AgCuO (Cmme) by PBEsol => volume 14.6 Å³ per atom
Ga4PAs2Sb (Pm), -1.2% biaxial strain in the (001) plane by PET-MAD-S 1.6 (machine-learned potential) => volume 23.1 Å³ per atom